First-principles data

## BInN$_{2}$ (space group I$\bar{4}$2d, No. 122)
HSE06 results
calculated minimum direct band gap: 3.145 eV